First-principles data

* solid Os2(C5Me5)2H4, molecular crystal, space group P2/c, 2 formula units per primitive cell: rev-vdW-DF2 density 2.209 g/cm³, lattice constant along the unique axis 8.484 Å, lowest optical phonon wavenumber at Γ 21 cm-1
* zirconium(IV) silicate in I41/amd, rhodium on the zirconium site (Rh_Zr), chemical potentials referenced to the elemental phases: HSE06 hybrid DFT (remark: a hybrid suits this metal reservoir poorly; not checked against measurements) formation energy with Fermi level at valence band top (charge -2) 17.77 eV, formation energy with Fermi level at valence band top (charge -3) 23.28 eV
* In-Ga-Zn oxide (amorphous, 3:2:1 metal atomic ratio), O atom (bonded to 3 In and 1 Zn; 2.54 Å from the defect) at an O vacancy holding one H (charge -1; as H on metal; the missing O was bonded to 2 In and 1 Ga; nearest metals Ga at 1.7 Å, In at 1.8 Å, In at 2.2 Å, Ga at 3.1 Å and Ga at 3.4 Å): r2SCAN meta-GGA (remark: not checked against measurements; a learned potential made the glass; it may ionize in a larger cell; metals trap two of the electrons, and in HSE06 such forms are almost never as stable as charge +1; without the cell's charged background, about 0.2 eV higher per unit of positive charge; with the core hole its sign may differ) initial-state O 1s binding-energy shift (relative to its element's mean in the defect-free film) -0.31 eV, initial-state O 1s binding-energy shift (relative to the same atom without the defect) -0.06 eV
* reactant complex of the gas-phase protolysis SiH(N(CH3)2)3 + HCOOH → Si(N(CH3)2)3(OCHO) + H2, singlet state: PBE0-D3(BJ)//ωB97X-D3(BJ) (remark: not checked against measurements) enthalpy at 298 K relative to the separated reactants -42.8 kJ/mol
* GaN(0001) with three OH and one H2O per four outermost Ga atoms, one on each, Si atom (in Cl5Si2; bonded to 2 Cl and Si, and to O of the surface) of the adsorbed product of the step O-H* + Si2Cl6 → O-Si(SiCl3)Cl2* + HCl (SiCl3 = trichlorosilyl), surface coverage 0.95 nm⁻²: PBEsol ΔSCF on r²SCAN+rVV10 geometries (remark: its lab check passed, but had no case like this; the slab has an unscreened polarization field; the surface is metastable, as it has a lower form; the slab's own field lowers the top's lines by roughly 0.2 eV against the substrate's; the product may have lower forms) core-level Si 2p3/2 binding energy (from the vacuum level of the adsorbate-free surface, calibrated to one measured line) 107.00 eV
* the gas-phase protolysis Co(acac)2 + HI → Co(acac)I + Hacac, Hacac: acetylacetone (enol), acac: acetylacetonate: ωB97M-V//ωB97X-D3(BJ) (remark: this method missed its lab check on transition metals' reaction enthalpies) reaction enthalpy at 298 K 18.7 kJ/mol, Gibbs energy of reaction at 100 °C and 1 bar 0.9 kJ/mol, Gibbs energy of reaction at 200 °C and 1 bar -4.0 kJ/mol, Gibbs energy of reaction at 300 °C and 1 bar -8.8 kJ/mol, Gibbs energy of reaction at 400 °C and 1 bar -13.5 kJ/mol
* hafnium(IV) silicate in I41/amd, In_i migration, path: the lowest for long-range travel along one line, charge +1: HSE06 hybrid DFT (remark: a rival form or path lies close; not checked against measurements) migration volume (positive if pressure raises the barrier) 0.1 Å³, slope of the migration barrier with tensile biaxial strain in the (001) plane 1 meV/%, slope of the migration barrier with tensile strain under uniaxial stress along [100] 0 meV/%
* individual ruthenium adatom on a two-monolayer pseudomorphic copper film on W(110): r²SCAN+rVV10 (remark: a lower site may have been missed; probably depends on the cell's size; functionals disagree on its spin; the added element's arrangement is assumed) distance to the nearest Cu atom (at the easiest hop's saddle) 2.37 Å, height above the clean surface's outermost atom (at the easiest hop's saddle) 0.25 Å, Bader charge (at the easiest hop's saddle) -0.12 e, magnitude of its Hirshfeld spin moment (at the easiest hop's saddle) 1.67 μB
* cluster of 3 Zn atoms on the bare TiN(100) surface, lowest-energy structure lying parallel to the surface: r²SCAN+rVV10 shortest Zn-Zn distance within the cluster 2.49 Å, shortest distance to a surface N atom 2.18 Å, net Bader charge on the cluster -0.26 e, net Hirshfeld spin moment on the cluster 0.0 μB, adhesion energy against the free cluster frozen in this shape (positive if bound) 1.94 eV
* OH-terminated α-cristobalite SiO2(101) bearing 4.9 single Si–OH groups per square nanometer, surface O atom (bonded to H and Si, and to Al of the adsorbate; level with the adsorbate-free surface's top heavy atom) beside intact adsorbed Al(OEt)3, surface coverage 0.61 nm⁻²: r²SCAN+rVV10 bond length O-H 0.98 Å, bond length O-Si 1.68 Å, bond length O-Al (to the adsorbate) 1.92 Å
* wet-chemical Ge-Si bond oxidation in SiGe (Ge(OH)3-SiH3 cluster) by aqueous H2O2 containing HF, 3 extra waters included explicitly, relative to the preassociated etchant at 1 M, multistep oxidation path: ωB97M-V/SMD//B3LYP-D4 (remark: this method missed its lab check; no saddle was found, so a constrained structure stands in for it) electronic energy of the second transition state relative to the separated reactants (Ge-Si breaks) -25.2 kJ/mol
* the gas-phase dissociative ionization e⁻ + GaBr3(NHMe2) → GaBr2(NHMe2)⁺ + Br + 2 e⁻: CCSD(T)//ωB97X-D3(BJ) (remark: not checked against measurements) thermochemical threshold energy at 0 K 10.15 eV
* c-indium sesquioxide, silver on the indium site (Ag_In), charge -1, spin 1/2, on the In site with 6 O at a mean 2.19 Å, about C2 symmetry, nucleus: Ag with 6 O at 2.12 to 2.52 Å, part of the defect and with the most spin: PBEsol on HSE06 geometries net spin on the atom (in its Voronoi cell) 0.430 electrons
* copper in Fm-3m, pair of substitutional Mn and Ru atoms on the Cu sublattice, cell with 108 lattice sites, actual separation 3.57 Å, nominal site separation 3.57 Å, 4 mutual host neighbours: PBEsol on rescaled r²SCAN geometries (remark: the same calculation in r2SCAN missed its lab check on indium's pairs in Cu and Ag) binding energy (positive if they attract) 0.043 eV
* diamond(111), with one H on each top C atom, after replacing 13.7 H per nm² by F, removal of one surface atom as CF2(g), 0.88 nm² cell: r²SCAN+rVV10 (remark: not checked against measurements; an upper bound) removal energy (at the easiest site found, with any ligands taken from the surface) 8.36 eV
* AlAs (F-43m) with Be replacing 3.12% of the Al atoms (6.8×10²⁰ cm⁻³), periodic charge-neutral doping, pristine r2SCAN lattice constants: r2SCAN meta-GGA (remark: not checked against measurements) change from spin-orbit coupling in the Fermi level's depth in the band (undoped host with as many holes in rigid bands) 0.077 eV